Computed values

| compound | case | functional | result |
|---|---|---|---|
| transition state of the gas-phase protolysis MoH2Cp2 + N2H4 → MoH(NH2NH)Cp2 + H2 | step 1 of 2 on the singlet surface | ωB97X-D3(BJ) | d(Mo–H) for the bond broken by the reaction 2.54 Å; Mayer bond order (MBO) of the Mo–H bond cleaved during the reaction 0.70; d(H–N) for the bond broken by the reaction 1.07 Å; Mayer bond order (MBO) of the H–N bond cleaved during the reaction 0.82; d(Mo–N) for the bond formed by the reaction 2.23 Å; molybdenum-nitrogen bond order from Mayer analysis for the bond that the reaction forms 0.55 |
| gaseous MoHCl4⁺ | triplet, rearranged, cation of: tetrachlorohydridomolybdenum | ωB97X-D3(BJ) | r(Mo-H) 2.941 Å; smallest Mo–Cl separation 2.180 Å |